Calculated properties

formula; system; method; remark; result
clean Si(001)-2×1; "reaction C2H4(g) → C2H4* (addition to dangling bonds; one C atom bonds to each site) at neighbouring atoms of two dimers in one row (bare Ge and bare Ge), 2.36 nm² cell"; transition-state theory on RPBE//r2SCAN+rVV10; "r2SCAN+rVV10 missed its lab check on barriers; a state with two lone dangling bonds may have a lower, spin-polarized form"; "common logarithm of the barrier-crossing frequency per free site, in s⁻¹, from the gas at 1 Torr and 400 °C 0.4; common logarithm of the barrier-crossing frequency per free site, in s⁻¹, from the gas at 1 Torr and 600 °C 0.8; common logarithm of the barrier-crossing frequency per free site, in s⁻¹, from the gas at 1 Torr and 800 °C 1.1; common logarithm of the barrier-crossing frequency per free site, in s⁻¹, from the gas at 1 Torr and 1000 °C 1.3"
H-covered GaN(000-1) surface; "reaction Ga(CH3)3(g) + H* → Ga(CH3)2* + CH4(g) (exchange with a surface group; the molecule's C atom bonds to the surface group's H atom, and the rest of the molecule stays on the surface) at a surface N atom, H on three top atoms in four, 1.05 nm² cell"; transition-state theory on r2SCAN+rVV10; not checked against measurements; "common logarithm of the barrier-crossing frequency per free site, in s⁻¹, from the gas at 1 Torr and 700 °C 1.6; common logarithm of the barrier-crossing frequency per free site, in s⁻¹, from the gas at 1 Torr and 900 °C 1.4; common logarithm of the barrier-crossing frequency per free site, in s⁻¹, from the gas at 1 Torr and 1100 °C 1.3; log10 of the rate constant in s⁻¹ from the adsorbed state at 700 °C 6.9; log10 of the rate constant in s⁻¹ from the adsorbed state at 900 °C 8.1; log10 of the rate constant in s⁻¹ from the adsorbed state at 1100 °C 9.0"
α-cristobalite SiO2(101) with 4.9 single Si-OH groups per nm²; "etch step (*CH2)2(*O)SiF + H(g) → (*CH2)(*O)SiF• + *CH3 (H• breaking the Si-C back bond, from the C side; CH2 in place of two of the site's O neighbours), 1.63 nm² cell"; transition-state theory on ωB97M-V//r2SCAN+rVV10 with a CCSD(T) cluster correction; "this method missed its lab check on barriers; semilocal DFT tends to lower or remove radicals' barriers"; "log10 of the gas-surface reaction rate per open site in s⁻¹ at 1 Torr and 25 °C, gas phase as the initial state -20.3; log10 of the gas-surface reaction rate per open site in s⁻¹ at 1 Torr and 250 °C, gas phase as the initial state -9.4; log10 of the gas-surface reaction rate per open site in s⁻¹ at 1 Torr and 600 °C, gas phase as the initial state -3.6"
(111)-oriented silicon in which every top surface atom carries one H atom; etch step (*Si)SiH(OH)2 + HF(g) → *SiH + SiHF(OH)2(g) (HF breaking the last Si-Si back bond), 1.15 nm² cell; transition-state theory on HSE06-D3(BJ)//r2SCAN+rVV10; r2SCAN+rVV10 missed its lab check on barriers; "log10 of the elementary-step rate per free surface site in s⁻¹ from the gas at p = 1 Torr and T = 25 °C -17.8; log10 of the elementary-step rate per free surface site in s⁻¹ from the gas at p = 1 Torr and T = 250 °C -9.2; log10 of the elementary-step rate per free surface site in s⁻¹ from the gas at p = 1 Torr and T = 600 °C -4.6; log10 of the rate constant in s⁻¹ for reaction from the adsorbed state at 25 °C -14.2; log10 of the rate constant in s⁻¹ for reaction from the adsorbed state at 250 °C -2.8; log10 of the rate constant in s⁻¹ for reaction from the adsorbed state at 600 °C 3.3"
(111)-oriented germanium in which every top surface atom carries one H atom; etch step (*Ge)3GeH + H2O(g) → (*Ge)2GeH(OH) + *GeH (H2O breaking the Ge-Ge back bond), 1.25 nm² cell; transition-state theory on r2SCAN+rVV10; this method missed its lab check on barriers; "log10 of the elementary-step rate per free surface site in s⁻¹ from the gas at p = 1 Torr and T = 25 °C -27.3; log10 of the elementary-step rate per free surface site in s⁻¹ from the gas at p = 1 Torr and T = 250 °C -14.5; log10 of the elementary-step rate per free surface site in s⁻¹ from the gas at p = 1 Torr and T = 600 °C -7.5; log10 of the rate constant in s⁻¹ for reaction from the adsorbed state at 25 °C -21.2"
F-covered monoclinic HfO2(-111), 18.3 F atoms/nm²; ligand transfer F* + Si(CH3)4 → CH3* + SiF(CH3)3, which hands CH3 to a top Hf atom (originally bonded to 5 F and 3 O), 1.31 nm² cell; transition-state theory on rev-vdW-DF2//r2SCAN+rVV10; "r2SCAN+rVV10 missed its lab check on barriers; a higher saddle may lie on the way; other bonds change too; the products lie above the transition state; the starting site has a lower form; the surface is metastable, as it has a lower form"; "log10 of the gas-surface reaction rate per open site in s⁻¹ at 1 Torr and 150 °C, gas phase as the initial state -16.5; log10 of the gas-surface reaction rate per open site in s⁻¹ at 1 Torr and 250 °C, gas phase as the initial state -13.3; log10 of the gas-surface reaction rate per open site in s⁻¹ at 1 Torr and 350 °C, gas phase as the initial state -11.0; log10 of the rate constant (s⁻¹) from the adsorbed state at 150 °C -8.7; log10 of the rate constant (s⁻¹) from the adsorbed state at 250 °C -4.9; log10 of the rate constant (s⁻¹) from the adsorbed state at 350 °C -2.4"
otherwise H-covered 4H-SiC(0001); reaction SiH3Cl(g) → SiH3* + Cl* (dissociative adsorption) at two neighbouring top atoms (bare Si and bare Si), 0.98 nm² cell; transition-state theory on rev-vdW-DF2//r2SCAN+rVV10; "r2SCAN+rVV10 missed its lab check on barriers; a spin crossing wasn't calculated; its electronic state is in doubt"; "common logarithm of the barrier-crossing frequency per free site, in s⁻¹, from the gas at 1 Torr and 1100 °C 3.9; common logarithm of the barrier-crossing frequency per free site, in s⁻¹, from the gas at 1 Torr and 1350 °C 3.8; common logarithm of the barrier-crossing frequency per free site, in s⁻¹, from the gas at 1 Torr and 1600 °C 3.9"
clean (2×1)-reconstructed Si0.75Ge0.25(001); reaction SiH2Cl2(g) → SiHCl2* + H* (dissociative adsorption) at the two atoms of one dimer (bare Si and bare Si), 2.41 nm² cell; transition-state theory on r2SCAN+rVV10; "this method missed its lab check on barriers; one random arrangement of the alloy"; "common logarithm of the barrier-crossing frequency per free site, in s⁻¹, from the gas at 1 Torr and 400 °C 2.5; common logarithm of the barrier-crossing frequency per free site, in s⁻¹, from the gas at 1 Torr and 600 °C 2.3; common logarithm of the barrier-crossing frequency per free site, in s⁻¹, from the gas at 1 Torr and 800 °C 2.2; common logarithm of the barrier-crossing frequency per free site, in s⁻¹, from the gas at 1 Torr and 1000 °C 2.1; log10 of the rate constant in s⁻¹ from the adsorbed state at 400 °C 10.1; log10 of the rate constant in s⁻¹ from the adsorbed state at 600 °C 10.4"
hydroxylated α-Al2O3(0001) surface (15.3 bridging OH nm⁻²); reaction O-H* + SiCl4 → O-SiCl3* + HCl (first ligand exchange), 1.37 nm² cell; transition-state theory on HSE06-D3(BJ)//r2SCAN+rVV10; r2SCAN+rVV10 missed its lab check on barriers; "common logarithm of the barrier-crossing frequency per free site, in s⁻¹, from the gas at 1 Torr and 100 °C -2.2; common logarithm of the barrier-crossing frequency per free site, in s⁻¹, from the gas at 1 Torr and 200 °C -1.4; common logarithm of the barrier-crossing frequency per free site, in s⁻¹, from the gas at 1 Torr and 300 °C -0.9; common logarithm of the barrier-crossing frequency per free site, in s⁻¹, from the gas at 1 Torr and 400 °C -0.5; log10 of the rate constant in s⁻¹ from the adsorbed state at 100 °C 1.7; log10 of the rate constant in s⁻¹ from the adsorbed state at 200 °C 3.8"
clean Al(111) slab; etch step NF3(g) → F (on 1 Al) + NF2 (on 2 Al) (NF3 breaking its N-F bond), 1.10 nm² cell; transition-state theory on rev-vdW-DF2//r2SCAN+rVV10; not checked against measurements; "log10 of the gas-surface reaction rate per open site in s⁻¹ at 1 Torr and 25 °C, gas phase as the initial state 4.3; log10 of the gas-surface reaction rate per open site in s⁻¹ at 1 Torr and 250 °C, gas phase as the initial state 4.0; log10 of the gas-surface reaction rate per open site in s⁻¹ at 1 Torr and 600 °C, gas phase as the initial state 4.1"
clean Ge0.875Sn0.125(001)-2×1, strained to the lattice of Ge (−1.9%); reaction SiH2Cl2(g) → SiHCl2* + H* (dissociative adsorption) at the two atoms of one dimer (bare Ge and bare Ge), 2.56 nm² cell; transition-state theory on r2SCAN+rVV10; "this method missed its lab check on barriers; one random arrangement of the alloy"; "common logarithm of the barrier-crossing frequency per free site, in s⁻¹, from the gas at 1 Torr and 300 °C 0.2; common logarithm of the barrier-crossing frequency per free site, in s⁻¹, from the gas at 1 Torr and 400 °C 0.3; common logarithm of the barrier-crossing frequency per free site, in s⁻¹, from the gas at 1 Torr and 500 °C 0.5; log10 of the rate constant in s⁻¹ from the adsorbed state at 300 °C 7.9; log10 of the rate constant in s⁻¹ from the adsorbed state at 400 °C 8.4; log10 of the rate constant in s⁻¹ from the adsorbed state at 500 °C 8.9"
clean silicon (001) 2×1 surface with one phosphorus atom in the nearest like top-layer site not bonded to the site; reaction GeH4(g) → GeH3* + H* (dissociative adsorption) at the two atoms of one dimer (bare Si and bare Si), 2.36 nm² cell; transition-state theory on RPBE//r2SCAN+rVV10; r2SCAN+rVV10 missed its lab check on barriers; "common logarithm of the barrier-crossing frequency per free site, in s⁻¹, from the gas at 1 Torr and 400 °C -0.2; common logarithm of the barrier-crossing frequency per free site, in s⁻¹, from the gas at 1 Torr and 600 °C 0.6; common logarithm of the barrier-crossing frequency per free site, in s⁻¹, from the gas at 1 Torr and 800 °C 1.1; common logarithm of the barrier-crossing frequency per free site, in s⁻¹, from the gas at 1 Torr and 1000 °C 1.5"
clean TiN(100) slab; "etch step *NH + HF(g) → F (on 1 Ti) + *NH-H (HF splitting its H-F bond; once the site has reacted with 1 HF), 1.16 nm² cell"; transition-state theory on r2SCAN+rVV10; "not checked against measurements; a barrierless path may exist; a higher saddle may lie on the way"; "log10 of the gas-surface reaction rate per open site in s⁻¹ at 1 Torr and 600 °C, gas phase as the initial state 4.0; log10 of the rate constant (s⁻¹) from the adsorbed state at 25 °C -3.9; log10 of the rate constant (s⁻¹) from the adsorbed state at 250 °C 3.5; log10 of the rate constant (s⁻¹) from the adsorbed state at 600 °C 7.4"
clean silicon (001) 2×1 surface with one gallium atom in the nearest like top-layer site not bonded to the site; reaction AsH3(g) → AsH2* + H* (dissociative adsorption) at the two atoms of one dimer (bare Si and bare Si), 2.36 nm² cell; transition-state theory on rev-vdW-DF2//r2SCAN+rVV10; r2SCAN+rVV10 missed its lab check on barriers; "common logarithm of the barrier-crossing frequency per free site, in s⁻¹, from the gas at 1 Torr and 400 °C 3.6; common logarithm of the barrier-crossing frequency per free site, in s⁻¹, from the gas at 1 Torr and 600 °C 3.4; common logarithm of the barrier-crossing frequency per free site, in s⁻¹, from the gas at 1 Torr and 800 °C 3.3; common logarithm of the barrier-crossing frequency per free site, in s⁻¹, from the gas at 1 Torr and 1000 °C 3.3; log10 of the rate constant in s⁻¹ from the adsorbed state at 400 °C 9.2; log10 of the rate constant in s⁻¹ from the adsorbed state at 600 °C 10.0"
clean GaAs(110); "reaction Al(CH3)3(g) → Al(CH3)2* + CH3* (dissociative adsorption; Al(CH3)2 goes to the As atom and CH3 to the Ga atom) at two bonded surface atoms (bare Ga and bare As), 1.35 nm² cell"; transition-state theory on rev-vdW-DF2//r2SCAN+rVV10; r2SCAN+rVV10 missed its lab check on barriers; "common logarithm of the barrier-crossing frequency per free site, in s⁻¹, from the gas at 1 Torr and 400 °C 4.1; common logarithm of the barrier-crossing frequency per free site, in s⁻¹, from the gas at 1 Torr and 550 °C 3.3; common logarithm of the barrier-crossing frequency per free site, in s⁻¹, from the gas at 1 Torr and 700 °C 2.8; log10 of the rate constant in s⁻¹ from the adsorbed state at 400 °C 10.9; log10 of the rate constant in s⁻¹ from the adsorbed state at 550 °C 11.2; log10 of the rate constant in s⁻¹ from the adsorbed state at 700 °C 11.4"